## bare Si0.5Ge0.5(100), with buckled dimers (p(2×2)), surface Ge atom (bonded to 2 Ge and Si, and to C of the adsorbate; 0.4 Å below the adsorbate-free surface's top heavy atom) beside reacted InMe3 (split into CH3In (on Ge and Si), CH3 (on Ge) and CH3 (on Si)), coverage 0.82 per nm²
r²SCAN ΔSCF on r²SCAN+rVV10 geometries results
remark: its lab check passed, but had no case like this; one random arrangement of the alloy; a 3p hole stands in for the 3d one; other products may be lower
Ge 3d5/2 core ionization energy (relative to the vacuum level of the surface with no adsorbate, calibrated using one experimental peak): 34.14 eV
binding energy offset of the germanium 3d5/2 photoemission peak from the substrate's own peak: 0.22 eV
Ge 3d5/2 BE shift from the substrate line (initial-state part only): 0.11 eV
Ge 3d5/2 final-state shift vs. the substrate line: 0.11 eV